DFT results

According to r2SCAN with the gap of HSE06, with independent particles, Hg5Al2Te8 (I-4m2) has an optical constant k of the film at 248 nm of 1.63 and a film n at 248 nm of 2.44.
According to r²SCAN, Cs4HfZnBi2Te2 (Pccm) has an incompressibility of 15 GPa.
When Sr(N3)2 (Fddd) is measured, the density is 2.73 g/cm³. At the PBE0 level, strontium diazide (Fddd) shows a calculated smallest direct band-gap energy Eg,dir of 5.75 eV and a ρ_calc of 2.68 g/cm³.
At the r²SCAN level, NbInO2F (P4/mmm) shows a formation energy per atom of -2.2 eV per atom.
At the derived from displacements and Berry phases for the dielectric response (r2SCAN+rVV10) level, α-manganese monosulfide shows a mean infrared-active phonon frequency of 186 cm^-1.
According to PBEsol, with HSE06's band energies, cadmium phosphorus triselenide (R-3) has an electron mobility weighted by the density-of-states effective mass to the power 3/2 of 33 cm²/Vs and a μe ∥ c in a uniaxial crystal of 120 cm²/Vs.
At the r2SCAN+DMFT at 600 K with a fixed double counting level, PtCo8 (I4/mmm) (double counting: fixed, bands: r2scan, kelvin: 600) (remark: with mostly assumed scattering) shows an electronic thermal conductivity κe in the paramagnetic state at 600 K from DMFT of 56.1 W/m·K.
At the r²SCAN level, Co2NiCaO6 (Cmcm) shows a net spin moment of 0.0 Bohr magnetons per atom.
At the r²SCAN level, AlGe2N4 (I-42d) (remark: the magnetic order is undecided) shows a net spin moment of 0.1 Bohr magnetons per atom.
According to r2SCAN+rVV10, the (0001) surface of CdPdO3 (R-3) has a surface energy of 0.8 J m-2.
At the r²SCAN level, Nb5Ta2Hf (R-3m) shows a net spin moment of 0.0 Bohr magnetons per atom.
Experiment gives Ni(NO3)2 (phase not stated) a formation enthalpy of -99.2 kcal/mol (298 K). According to r2SCAN+U, nickel dinitrate (P21/c) has a formation energy per atom of -0.6 eV per atom.
According to r²SCAN, RhSmCa2 (P3m1) has a hyperbolic bandwidth of 0.00 eV, a C*ab of 3, a CIE 1976 lightness (L*) of 75, an a* (CIE 1976 L*a*b*) of 0.00, a b* (yellowness/blueness) of 3 and a minimum ħω_p over polarizations of 1.58 eV.
At the r²SCAN level, the Ti3PbO7(100) surface (P21/m) shows an ionisation energy of 7.2 eV.
In experiments on ZnGeAs2 (I-42d), the formation enthalpy is -73.2 kJ/mol. At the r²SCAN level, chalcopyrite zinc germanium diarsenide shows a formation energy per atom of -0.2 eV per atom.
At the HSE06 level, Nb3Ta3Mg3O11 (P3m1) shows a calculated smallest direct band-gap energy Eg,dir of 1.67 eV.